DFT results

PdVTa (space group No. 99), 1 + 1 superlattice | DFT (PBEsol) | density of states N(E) averaged over approximately EF ± 0.4 eV: 0.928 states/eV per atom
Sn₂NiCdN₄ (space group No. 82), 1 + 1 superlattice | DFT (r2SCAN) | magnetic moment: 0.25 Bohr magnetons per atom